Calculated properties

Crystal  System  Theory  Calculated widest gap near the Fermi level [eV]  Calculated gap between filled and empty levels [eV]
In$_{2}$TeS  neutral V$_{Te}$ defect in a sheet, 36-site supercell  r2SCAN  1.072  1.072